| crystal | symmetry | theory | result |
|---|---|---|---|
| 3R β-copper thiocyanate | R3m, rhombohedral | r2SCAN | electron mass (in the ab plane) 2.0 m_e; electron mass (along c) 1.4 m_e |
| La7Pt5In6Ge3 | P-6 | r2SCAN | nearest neighbours (Pt–Ge) 2.55 Å; nearest neighbours (Pt–In) 2.79 Å; nearest neighbours (La–Pt) 3.05 Å; nearest neighbours (La–Ge) 3.15 Å |